Computed values

HSE06 (partly with r2SCAN force constants) + T-matrix and Boltzmann transport run on 4H-SiC, B atom occupying a C lattice site, 4H, C(k) site, q = -1, free-carrier scattering neglected, directionally averaged (remark: the same calculation in r2SCAN missed its lab check on dopants that give free carriers; the defect's scattering is probably a little low; the change in the bonds probably reaches beyond the atoms calculated) finished: defect density required to reduce the lattice thermal conductivity by 10% at 300 K = 1.3e+20 cm^-3